Simulation summary

| compound | symmetry | case | functional | remark | theoretical direct band gap [eV] | observed |
|---|---|---|---|---|---|---|
| rhombohedral Al₄C₃ | - | (112̄0) facet, thickness t = 8.3 Å | HSE06+D3(BJ) | - | 1.914 | - |
| tetragonal In₂BAlN₄ | I4̄ | (100) facet, thickness t = 11.4 Å | DFT (PBEsol) | - | 0.474 | - |
| monoclinic BeHgZnTe₃ | Cm | (010) facet, thickness t = 6.4 Å | PW91 | - | 1.587 | - |
| B4 MgO | - | (112̄0) facet, thickness t = 9.9 Å | DFT-LDA | - | 3.122 | bulk MgO (magnesia, Fm-3m): band gap = 7.8 eV |
| tetragonal ordered Sn₀.₅Si₀.₅O₂ | P4̄2₁m | (100) facet, thickness t = 4.5 Å | HSE06@PBE | - | 4.477 | - |
| Te-I | - | - | HSE06+D3(BJ) | - | 0.625 | band gap = 0.33 eV (hexagonal) |
| monoclinic Ca₂VN₃ | C2/c | (001) facet, thickness t = 5.7 Å | DFT (r2SCAN) | - | 1.865 | - |
| monoclinic HfPtS₄ | P2/m | sheet, 1-layer-thick film | PBE0@PBE | - | 2.693 | - |
| Au2S3 | Fdd2 | (010) surface, 3.5 Å film | DFT (PBEsol) | - | 1.931 | - |
| monoclinic ordered Hf₀.₅Zr₀.₅O₂ | P2₁/m | (010) facet, thickness t = 3.6 Å | DFT-LDA | - | 3.679 | - |
| rhombohedral In₂O₃ | - | (0001) facet, thickness t = 12.3 Å | GLLB-SC | - | 3.056 | bulk In2O3 (Ia-3): band gap = 2.6 eV |
| monoclinic SnGeBi₄Te₈ | C2/m | sheet, 2-layer | hybrid DFT (HSE06) | - | 0.932 | - |
| orthorhombic CaMgF₄ | Cmmm | (010) facet, thickness t = 3.6 Å | DFT (PBE) | - | 3.785 | - |
| cuprite Cu₂O | - | (111) facet, thickness t = 9.7 Å | hybrid DFT (HSE06) | - | 1.924 | bulk Cu2O (Pn-3m): band gap = 2.2 eV (direct) |
| rhombohedral V₂MnCoSb₂ | R3m | - | hybrid DFT (HSE06) | - | 1.131 | - |
| tetragonal ordered ZnSe₀.₈Te₀.₂ | I4̄m2 | (100) facet, thickness t = 8.1 Å | BLYP+D3(BJ) | - | 1.659 | - |
| monoclinic ordered Hf₀.₅Ti₀.₅S₂ | Pc | (010) facet, thickness t = 12.4 Å | DFT (r2SCAN) | - | 1.178 | - |
| orthorhombic CdSb | Pbca | - | DFT-LDA | doubtful: the gap is so narrow that the bands may be crossed or inverted | 0.206 | - |
| lonsdaleite Ge | - | (101̄0) facet, 3.5 Å slab, dangling bonds saturated with H | DFT-LDA | - | 1.516 | - |
| GeSiO4 | P-421m | (100) surface, 4.3 Å film | HSEsol | - | 5.020 | - |
| monoclinic ordered Ga₀.₂Al₀.₈As | Cm | (010) facet, thickness t = 4.0 Å | optB88-vdW | - | 2.152 | - |
| monoclinic ordered In₀.₂₅Al₀.₇₅As | Cm | - | PBEsol+D3(BJ) | - | 1.164 | - |
| LiSbTe2 | P-421m | (100) surface, 14.6 Å film | hybrid DFT (HSE06) | - | 1.067 | - |
| monoclinic ordered Hf₀.₅Zr₀.₅S₂ | C2/m | sheet, 2-layer | PBE0@PBE | - | 2.666 | - |